orthorhombic TiTa₂Ge₂Si₄ in C222 by MACE-MPA-0 (machine-learned potential) → lowest zone-center optical phonon frequency (negative if imaginary) 112.2 cm^-1
trigonal YHf₂N₃ in P3̄m1, -1% [0001] uniaxial strain by HSE06 hybrid DFT → lowest zone-center optical phonon frequency (negative if imaginary) 105.1 cm^-1
trigonal BeZn₂Se₂Te in P3m1 by DFT (PBEsol) → lowest zone-center optical phonon frequency (negative if imaginary) 50.59 cm^-1, average ε∞ 7.475, n_avg (long-wavelength limit, mean over directions) 2.734
SrIrRhSe6 in P312 by r2SCAN meta-GGA → lowest zone-center optical phonon frequency (negative if imaginary) -39.54 cm^-1
hexagonal La₂Co₂I in P6̄m2 by DFT (PBEsol) → lowest zone-center optical phonon frequency (negative if imaginary) 55.49 cm^-1, phonon contribution to the basal-plane electrical resistivity at room temperature 71.59 μΩ-cm, phonon resistivity ρph parallel to c at room temperature 2543 μΩ-cm, EPC constant λ 0.454, electron mean free path at room temperature 2.924 nm
tetragonal Mo₅Nb₃ in P4/mmm by DFT (PBEsol) → lowest zone-center optical phonon frequency (negative if imaginary) 71.94 cm^-1, phonon contribution to the basal-plane electrical resistivity at room temperature 3.773 μΩ-cm, phonon resistivity ρph parallel to c at room temperature 4.967 μΩ-cm, EPC constant λ 0.209, electron mean free path at room temperature 21.46 nm
hexagonal TiSe₂ in P6₃mc, -1.6% (0001) biaxial strain by optB88-vdW → lowest zone-center optical phonon frequency (negative if imaginary) 26.03 cm^-1
tetragonal PdNiGe in P4/nmm by PET-OMAD-S (machine-learned potential) → lowest zone-center optical phonon frequency (negative if imaginary) 89.17 cm^-1